DFT results

SevenNet-0 (machine-learned potential) gives Cr2SSe (space group P3m1) an energy of formation of -0.34 eV per atom.
PET-OMAD-S (machine-learned potential) gives InAlTe3 (space group R-3) an energy of formation of -0.27 eV per atom.
DFT (r2SCAN) predicts that GaIn3O6 (space group R3) has an energy of formation of -1.90 eV per atom.
DFT (LDA) predicts that ScAl5N6 (space group P3m1) (remark: doubtful: it includes the strain energy of another functional's geometry) has an energy of formation of -1.71 eV per atom.
PET-MAD-S 1.6 (machine-learned potential) gives Zn2Br3I (space group P-6m2) an energy of formation of -0.74 eV per atom.
DFT-PBEsol predicts that TiMo (space group R-3m) has an energy of formation of 0.17 eV per atom.
r²SCAN+rVV10 gives PbCdSe2 (space group Cm) (remark: doubtful: it includes the strain energy of another functional's geometry) an energy of formation of -0.52 eV per atom.
DFT (r2SCAN) predicts that ordered NaCl0.2Br0.8 (space group I4/mmm) (remark: doubtful: it includes the strain energy of another functional's geometry) has an energy of formation of -1.93 eV per atom.